Computed values

Crystal  Symmetry  System  Theory  Result  experiment
Li(O2)4  R-3m  -  r²SCAN  bulk modulus 20 GPa  -
gallium vanadate  P-1, No. 2  -  r²SCAN  density 5.24 g/cm³; cohesive energy 5.44 eV/atom  -
trigonal Te  P3121  -  r2SCAN+rVV10  shear modulus 16 GPa; Young's modulus 39 GPa  shear modulus 15.7 GPa (A8), Young's modulus 41.3 GPa (298 K, crystallographic direction not reported)
orthorhombic MnNiSi  -  -  PBEsol+DMFT at 600 K with a fixed double counting  magnetic ions' share of the states at the poorer edge of the gap by DMFT, taken as 0 if there is no gap or a wide band sets it 0.00 %  -
Zr3NiO  Cmcm, No. 63  -  GGA-PBEsol  formation energy -1.4 eV/atom  -
Gd3Co2Ge4  C2/m, No. 12  -  r2SCAN+DMFT at 600 K with a fixed double counting, paramagnetic  paramagnet's gap by DMFT 0.0 eV; mass enhancement by DMFT 1.30; electronic heat capacity coefficient γ by DMFT, per formula unit 16.2 mJ/(mol K²); largest instantaneous local moment along one axis by DMFT 1.44 μB; paramagnet's largest lasting local moment along one axis by DMFT 0.30 μB  -
Na2H2P2O7·6H2O  C2/c  -  G0W0@r2SCAN  computed least direct gap by G0W0 with spin-orbit coupling 9.31 eV; computed excess of the least direct gap over the band gap by G0W0 with spin-orbit coupling 0.00 eV  -
Cu2OF2  Fddd, No. 70  -  r2SCAN+U  shear modulus 15 GPa; Young's modulus 40 GPa  -
LuFe4B  P6/mmm, No. 191  -  r²SCAN  shear modulus 93 GPa; Young's modulus 235 GPa  -
TaCo4Be3  P4/mmm, No. 123  -  r2SCAN+DMFT at 600 K with a fixed double counting  magnetic ions' share of the states at the poorer edge of the gap by DMFT, taken as 0 if there is no gap or a wide band sets it 0.00 %; mean lasting moment of the Co atoms by DMFT 0.06 μB  -
K2CoO2  P21/c  -  r²SCAN  density 3.00 g/cm³; energy above competing phases 15 meV/atom; cohesive energy 3.77 eV/atom  -
Ca3P4  Fdd2, No. 43  -  r2SCAN+rVV10  volume 22 Å³/atom  -
MgAl2SiN4  Pmn21, No. 31  (210) slab  r2SCAN+rVV10  surface energy 2.5 J/m2  -
Co3Al2Sn2  Immm  -  PBEsol+DMFT at 600 K with a fixed double counting, paramagnetic  paramagnet's gap by DMFT 0.0 eV; mass enhancement by DMFT 1.56; electronic heat capacity coefficient γ by DMFT, per formula unit 19.9 mJ/(mol K²); instantaneous local moment by DMFT 1.351 μB; lasting local moment by DMFT 0.28 μB  -
Cs3Mg2Cl7  I4/mmm, No. 139  -  r²SCAN  bulk modulus 25 GPa  -
FeGa2Se4  P-42m, No. 111  -  r2SCAN+DMFT at 600 K with a fixed double counting  magnetic ions' share of the states at the poorer edge of the gap by DMFT, taken as 0 if there is no gap or a wide band sets it 34 %; mean lasting moment of the Fe atoms by DMFT 3.44 μB  -